{"formula": "Mo3Al", "sg": "Pm-3n", "case": "Co-for-Mo substitution (CoMo)", "xc": "DFT (PBEsol)", "remark": "not checked against measurements; it's magnetic in only some functionals", "E_f − E_f,min for Co sites, Mo-rich limit bounded by zero native defect formation energy [eV]": 1.41, "E_f − E_f,min for Co sites, Al-rich limit bounded by zero native defect formation energy [eV]": 0.00, "formation energy relative to the most stable Co site, at the midpoint of the chemical potential range [eV]": 0.05}
{"formula": "non-crystalline In–Ga–Zn oxide with [In]:[Ga]:[Zn] = 1:2:1", "case": "O atom (bonded to 1 In, 2 Ga and 1 Zn at 1.85 to 2.24 Å) (the lower in coupling of 2 such), sample 1, generated by quenching, no defect introduced", "xc": "r²SCAN with semicore states", "remark": "such values missed their lab check; a learned potential made the glass", "¹⁷O quadrupole coupling constant (C_Q) [MHz]": -2.27}
{"formula": "[Pb(C2H4NO2)(H2O)3]+ in water", "case": "roughly square pyramidal, singlet, ligand bound by 1 amine N and 1 carboxyl O; ligand, in any protonation state: glycinate", "xc": "B3LYP-D4/C-PCM with no outer waters", "d(O–H) of the most positively charged hydrogen [angstrom]": 0.971, "zero-point vibrational energy [kJ/mol]": 367.6, "CN of Pb": 5}
{"formula": "wurtzite-structure AlN containing 16.7 at.% zinc and 16.7 at.% zirconium relative to total cations", "case": "(0001) film, ε_xx = ε_yy = -3%, single SQS cell (Al32Zn8Zr8N48)", "xc": "r²SCAN+rVV10", "remark": "not checked against measurements", "v_L along c at constant D [km/s]": 9.01}
{"formula": "gas-phase reaction InCl2(NHiPr) → InCl2 + NHiPr", "xc": "ωB97M-V//PBE0-D3(BJ)", "remark": "not checked against measurements", "reaction enthalpy for bond cleavage at 298 K [kJ/mol]": 265.4, "reaction free energy at 298 K and 1 bar [kJ/mol]": 210, "reaction free energy at 500 K and 1 bar [kJ/mol]": 170, "reaction free energy at 700 K and 1 bar [kJ/mol]": 130}
{"formula": "aqueous Ge(OH)F2-OGe(OH)3 + F⁻ reaction (Ge–O cleavage, GeO2 cluster model)", "case": "associative pathway, 3 additional explicit waters, etchant concentration 1 mol/L", "xc": "ωB97M-V/SMD//B3LYP-D4", "remark": "this method missed its lab check", "activation free energy at 25 °C (largest rise from the reactants or any earlier minimum) [kJ/mol]": 27.4, "log10 of the reaction rate per bond in 1/s from the Eyring equation at 25 °C with 1 M etchant": 8.0}
{"formula": "clean (100) facet of the cubic polymorph of TaN (distorted structure)", "case": "C atom (bonded to O and Mo; one of 4 alike) of intact adsorbed Mo(CO)6, 0.65 nm⁻² coverage", "xc": "PBEsol ΔSCF on r²SCAN+rVV10 geometries", "remark": "its lab check passed, but had no case like this; the thin slab distorts; the surface is metastable, as it has a lower form; the slab is probably too thin, so it may be 0.4 eV off", "binding energy E_b of the carbon 1s level with respect to the Fermi energy after calibration to one experimental line [eV]": 286.20}
{"formula": "β-Si3N4(0001) surface with 6.0 NH2 and 6.0 NH groups per nm²", "case": "surface N atom (bonded to 2 H and Si, and to Hf of the adsorbate; donating an H bond to N; 0.1 Å below the adsorbate-free surface's top heavy atom; one of 3 alike) beside the adsorbed product of the step Hf-N-H* + TaCl5 → Hf-N-TaCl4* + HCl (earlier: HfCl4 binds at N-H and loses Cl as HCl, then NH3 replaces the grafted group's Cl with NH2, releasing HCl (three times)), 0.67 nm⁻² coverage", "xc": "r²SCAN+rVV10", "remark": "the product may have lower forms", "smallest bond length d(N–H) [angstrom]": 1.02, "max. N-H bond distance [angstrom]": 1.03, "bond length d(N-Si) [angstrom]": 1.78, "r(N_surf–Hf_ads) [angstrom]": 2.26, "hydrogen-bond distance from the donated H to the N acceptor [angstrom]": 1.96}
{"formula": "Ni-doped, O-deficient tetragonal ZrO2 (P42/nmc) with Ni on 3.12% of cation sites and compensating vacancies on 1.56% of O sites", "case": "fully relaxed Zr31NiO63 supercell, one special quasi-random structure", "xc": "r²SCAN+rVV10", "remark": "this method missed its lab check", "mean static dielectric constant at fixed strain": 46.2, "lowest principal clamped static permittivity ε^S": 19.2, "middle eigenvalue of the static dielectric tensor at fixed strain": 58.4, "maximum principal value of the clamped static dielectric tensor (constant strain)": 61.1}
{"formula": "an O vacancy in amorphous Ga-Zn oxide (Ga:Zn = 1:2)", "xc": "HISS", "remark": "a learned potential made the glass; not checked against measurements; in r2SCAN it would probably ionise first at most sites; a larger cell would probably lower r2SCAN's barrier at some sites", "σ_sites of the minimum single-hop vacancy hopping barrier, q = 0 [eV]": 0.70}
{"formula": "TiOCl⁻(g) → TiO(g) + Cl⁻(g)", "xc": "ωB97M-V//ωB97X-D3(BJ)", "remark": "not checked against measurements", "dissociation energy (T = 0 K) [eV]": 2.55}
{"formula": "an isolated pair of neutral N and Mg atoms", "case": "lowest electronic state found, relative to the separate atoms", "xc": "scalar-relativistic MP2", "remark": "not checked against measurements", "potential energy of interaction with the atoms 0.7 Å apart [eV]": 81.97, "potential energy of interaction with the atoms 0.8 Å apart [eV]": 52.71, "potential energy of interaction with the atoms 0.9 Å apart [eV]": 35.50, "potential energy of interaction with the atoms 1 Å apart [eV]": 24.36, "potential energy of interaction with the atoms 1.1 Å apart [eV]": 16.65, "potential energy of interaction with the atoms 1.2 Å apart [eV]": 11.25}
{"formula": "gas-phase reaction Al(NMe2)(OiPr)2 → Al(NMe2)(OiPr) + OiPr", "xc": "ωB97M-V//PBE0-D3(BJ)", "remark": "not checked against measurements", "reaction enthalpy for bond cleavage at 298 K [kJ/mol]": 493.0, "reaction free energy at 298 K and 1 bar [kJ/mol]": 435, "reaction free energy at 500 K and 1 bar [kJ/mol]": 393, "reaction free energy at 700 K and 1 bar [kJ/mol]": 351}
{"formula": "Si(001)-(2×1):Cl with a single C atom directly beneath the reaction site", "case": "reaction SiCl2(g) + Cl* → SiCl3* (insertion in a surface bond) at a surface Si atom, 2.36 nm² surface cell", "xc": "r²SCAN+rVV10", "ZPE correction to the activation barrier, relative to the adsorbed state [eV]": 0.01, "ΔE_ZPE of the TS with respect to the separated reactants [eV]": 0.02, "ΔZPE_ads before reaction [eV]": 0.01, "change in the product's energy relative to the separated reactants on including ZPE [eV]": 0.06}
{"formula": "gaseous PtCl2⁻", "case": "doublet, anion of: platinum dichloride", "xc": "ωB97X-D3(BJ)", "Pt partial atomic charge (Hirshfeld) [e]": -0.13, "partial charge per Cl atom (Hirshfeld) [e]": -0.44, "Hirshfeld spin density on Pt": 0.81, "Hirshfeld spin population on each Cl atom": 0.10}
{"formula": "SiMe3Cl adsorbed on fluorinated β-Ga2O3(010), with 2.9 terminal F and 8.7 bridging F per nm²", "case": "molecularly adsorbed at 0.73 per nm²", "xc": "RPBE-D3//r²SCAN+rVV10", "remark": "not checked against measurements; the surface is metastable, as it has a lower form; at best metastable, as a reacted form is lower in r2SCAN+rVV10", "E_slab+ads − E_slab − E_ads,free [eV]": -0.68}
{"formula": "the Y vacancy on Si-terminated CrB-type YSi(110)", "case": "ideal cut, lowest-energy termination", "xc": "DFT (PBEsol)", "remark": "not checked against measurements; its lowest form is 2 × Si vacancy plus Y vacancy plus 2 × Si adatom; a lower form of the defect may exist; uses lower magnetic states in which it wasn't relaxed; this ideal face wouldn't be stable in equilibrium", "effective formation energy E_f,eff at T = 300 °C, referenced to the stoichiometric bulk [eV]": 1.55}
{"formula": "single Rh adatom on clean GaN(10-10)", "xc": "rev-vdW-DF2", "remark": "the same calculation in r2SCAN+rVV10 missed its lab check on barriers", "minimum activation energy for surface diffusion by hopping [eV]": 0.246, "hopping diffusion barrier along the second easiest direction [eV]": 1.129}
{"formula": "Al monomer on W(110)", "xc": "DFT (PBEsol)", "remark": "the same calculation in r2SCAN+rVV10 missed its lab check on metal adatoms", "ΔE_ads from the free atom (negative = exothermic) [eV]": -4.317}
{"formula": "clean (110) surface of molybdenum", "case": "surface Mo atom (bonded to 10 Mo, and to Cl of the adsorbate; level with the adsorbate-free surface's top heavy atom; one of 3 alike) beside the adsorbed product of the step SiH2Cl* → SiH2* + Cl* (earlier: SiH2Cl2 dissociates at its bond to Cl), 0.89 nm⁻² coverage", "xc": "r²SCAN on r²SCAN+rVV10 geometries", "remark": "the product may have lower forms", "initial-state Bader charge of Mo (no core hole) [e]": 0.12, "QTAIM charge of Mo in the presence of the core hole, including the hole's charge [e]": -0.30, "range (max − min) of Mo 3d5/2 shifts over like atoms in the initial-state approximation [eV]": 0.08}
{"formula": "an extra Mo atom in organosilicate glass (SiCOH) with two methyl groups to three Si", "case": "charge +2, Fermi level at mid-gap, mean over cells' lowest sites", "xc": "PBEsol on r²SCAN geometries", "remark": "not checked against measurements; the glass is a bond-switching model", "dissolution energy relative to bulk Mo [eV]": 6.56, "E_sol (ref. free Mo atom) [eV]": -0.56}
{"formula": "reduced-density amorphous InGaZnO4 (ρ = 5.24 g cm⁻³)", "case": "O atom (neighbours Ga at 1.94 Å (which has 5 O), Zn at 1.95 Å (4 O), In at 2.21 Å (5 O), In at 2.33 Å (4 O); 4.62 Å from the defect) at an O vacancy holding two H (charge +1; as one H on metal and a hydroxyl; the missing O was bonded to 1 In, 1 Ga and 1 Zn; nearest metals Ga at 1.7 Å, Zn at 2.0 Å, Zn at 2.9 Å, In at 3.0 Å and In at 3.6 Å)", "xc": "DFT (r2SCAN)", "remark": "a learned potential made the glass", "s-like net spin within the atom's PAW radius [electrons]": 0.007, "p-electron spin moment of the atom within its PAW sphere [electrons]": 0.042}
{"formula": "bare Cu(111)", "case": "reaction HfCp(NMe2)3 → C11H22HfN3* + H* (by C-H scission; HfCp(NMe2)3 = (cyclopentadienyl)tris(dimethylamido)hafnium) at a full inhibitor layer of 1-hexyne (bound by BuCCH → C6H9* + ½ H2; 6.1 per nm²), 1.48 nm² cell", "xc": "optB88-vdW//r²SCAN+rVV10", "remark": "not checked against measurements; a surface atom is drawn up, over an unknown barrier; from a constrained structure, not a true saddle", "transition-state level, with the zero of energy at the separated reactants [eV]": 4.07, "transition-state energy relative to the adsorbed state [eV]": 4.73, "TS energy on the inhibited surface relative to that on the uninhibited surface, each at its best site [eV]": 4.60}
{"formula": "bare TiN(100)", "case": "Cl atom (bonded to Si, and to Ti of the surface; Cl-Si 2.39 Å, Cl-surface Ti 2.50 Å; one of 2 alike) of intact adsorbed Si(nPr)Cl3, coverage 0.86 per nm²", "xc": "PBEsol ΔSCF on r²SCAN+rVV10 geometries", "remark": "its lab check passed, but had no case like this; at best metastable, as a reacted form is lower; a bond of the surface opens", "binding energy E_b of the chlorine 2p3/2 level with respect to the Fermi energy after calibration to one experimental line [eV]": 199.34}
{"formula": "V_Ga decorated with H near the a-Al2O3/a-InGaZnO4 interface", "case": "depth in a-InGaZnO4 = 2.2 Å, relative to interface 1", "xc": "TASK", "remark": "one site in one model; a metastable level in HSE06; the passivant doesn't stay bonded at the defect; includes a wider rearrangement of the stack; an unsure charge correction; its depth differs with its charge; the same calculation in HSE06 missed its lab check", "trap energy E_T − E_V for the 0/-1 transition, with respect to the a-InGaZnO4 valence band [eV]": 1.00}
{"formula": "isolated neutral Ge–Cd diatomic system", "case": "lowest electronic state found, relative to the separated-atom limit", "xc": "scalar-relativistic PBE0", "remark": "not checked against measurements", "potential energy of interaction with the atoms 0.3 Å apart [eV]": 9446.7, "potential energy of interaction with the atoms 0.4 Å apart [eV]": 4445.9, "potential energy of interaction with the atoms 0.45 Å apart [eV]": 3179.2, "potential energy of interaction with the atoms 0.5 Å apart [eV]": 2259.6, "potential energy of interaction with the atoms 0.6 Å apart [eV]": 1220.8, "potential energy of interaction with the atoms 0.7 Å apart [eV]": 718.8}
{"formula": "N dangling bond (backed by two Al and one Ga) with added H near the interface of SiO2 on the polar faces of Al0.25Ga0.75N", "case": "N-face Al0.25Ga0.75N(000-1)/SiO2, interface no. 2, 1.0 Å on the Al0.25Ga0.75N side", "xc": "hybrid DFT (HSE06)", "remark": "one site in one model; a lower structure may be missing; not checked against measurements", "ΔE_rxn for passivation at E_F = (E_C + E_V)/2 of Al0.25Ga0.75N (molecular H2 reservoir, negative = exothermic) [eV]": -2.48}
{"formula": "p(2×2) asymmetric-dimer structure of clean Si0.5Ge0.5(100)", "case": "reaction GeCl4 → GeCl3* + Cl*, at a gas pressure of 10 Pa, in a 1.22 nm² simulation cell", "xc": "transition-state theory on rev-vdW-DF2//r²SCAN+rVV10", "remark": "this method missed its lab check on sticking probabilities; a lower path may exist; one random arrangement of the alloy", "Arrhenius E_a of the reaction from the adsorbed state at 250 °C [eV]": 0.17, "log k (base 10, k in s⁻¹) for the surface reaction from the adsorbed state at 250 °C": 10.6, "log10 of the reverse rate constant in s⁻¹ at 250 °C": -12.7, "log10 of the reaction probability per surface collision at 250 °C": -1.9}
{"formula": "amorphous SiO2 with 4.1 Si-CH3 groups/nm²", "case": "reaction Mo(CO)6 → MoC6O6(CH3)* (in which the surface's Si-C bond parts, with what it took from the surface in brackets), 1.45 nm² supercell", "xc": "optB88-vdW//r²SCAN+rVV10", "remark": "r2SCAN+rVV10 missed its lab check on barriers; may include the release of crowding strain; one patch of a glass that a learned potential made; the slab may have a lower form", "transition-state energy relative to the adsorbed state [eV]": 3.52, "transition-state level, with the zero of energy at the separated reactants [eV]": 2.82}
{"formula": "aqueous Si(OH)3-CH2SiH3 + HF reaction (Si-C cleavage, SiC or SiCO cluster model)", "case": "reactants plus 3 explicit H2O, etchant conc. 1 M, dissociative mechanism", "xc": "PBE0-D3(BJ)/SMD//B3LYP-D4", "remark": "this method missed its lab check; in ωB97M-V/SMD it lies below a neighboring minimum, so is no barrier from that side", "Gibbs free energy of TS2 (Si–C bond cleavage with H transfer) relative to the separated reactants at 25 °C [kJ/mol]": 146.9}
{"formula": "amorphous Si2N2O with one added Al atom", "case": "ensemble mean over amorphous models, lowest-energy site in each", "xc": "DFT (r2SCAN)", "remark": "not checked against measurements; a learned potential made the glass; the guest binds to a flaw of the glass in some cells; a charge between them is left out, as it didn't stay on the guest", "transition level ε(3+/+) measured from the VBM [eV]": 0.51}
{"formula": "an isolated pair of neutral N and Cd atoms", "case": "lowest electronic state found, head-on collision, by centre-of-mass energy", "xc": "scalar-relativistic PBE0", "remark": "not checked against measurements", "distance of closest approach at 1 eV [angstrom]": 1.803, "distance of closest approach at 3 eV [angstrom]": 1.602, "distance of closest approach at 10 eV [angstrom]": 1.357, "distance of closest approach at 30 eV [angstrom]": 1.118, "distance of closest approach at 100 eV [angstrom]": 0.855, "distance of closest approach at 300 eV [angstrom]": 0.644}